DFT results

r²SCAN+SOC gives HfNbSn in I4/mmm a DOS within ~0.2 eV of EF of 0.457 states/eV per atom.

DFT (LDA) gives a (100) slab of BaYBi in I4/mmm (film 9.8 angstroms in thickness) a DOS within ~0.2 eV of EF of 1.205 states/eV per atom.

DFT-r2SCAN gives the (10-10) surface of AgIn in P6/mmm (13.1 Å film) (remark: doubtful) a DOS within ~0.2 eV of EF of 0.374 states/eV per atom.

DFT-r2SCAN gives the (100) surface of Ta2NbMo8 in C2/m (7.8 Å film) a DOS within ~0.2 eV of EF of 0.996 states/eV per atom.

DFT-PBEsol gives a (112̄0) slab of SrMgAu₂Ge₂ in P3̄m1 (film 4.4 angstroms in thickness) a DOS within ~0.2 eV of EF of 0.372 states/eV per atom.

DFT-HSE06 predicts that the (110) surface of Sc3Te4 in C2/m (11.6 Å film) has a DOS within ~0.2 eV of EF of 0.312 states/eV per atom.

DFT-HSE06 gives Au₃Sn₂Ge₂ in C2/m a DOS within ~0.2 eV of EF of 0.288 states/eV per atom.

HSE03 predicts that the (11-20) surface of Sc4Pd2NiZn in R-3m (9.2 Å film) has a DOS within ~0.2 eV of EF of 0.730 states/eV per atom.

DFT-PBEsol gives the (001) surface of In5Sn2 in C2/m (14.7 Å film) (remark: doubtful) a DOS within ~0.2 eV of EF of 0.500 states/eV per atom.

DFT-HSE06 predicts that RuCoNiAl in I4̄m2 has a DOS within ~0.2 eV of EF of 0.301 states/eV per atom, a spin polarisation in the vicinity of the Fermi level of -24.56 % and a largest local magnetic moment (spin contribution) of 2.148 μB.

DFT (LDA) gives a (010) slab of Pd₃Au₄Cu in C2/m (film 10.0 angstroms in thickness) (remark: doubtful) a DOS within ~0.2 eV of EF of 0.431 states/eV per atom.

HSE12s predicts that Ti₃Cu₂Ga in P4/mmm has a DOS within ~0.2 eV of EF of 0.804 states/eV per atom.